With DFT-PBEsol, we obtain for TaNbPt2 in C2/m (+1.6% (001) biaxial strain) a V/N of 16 Å³ per atom.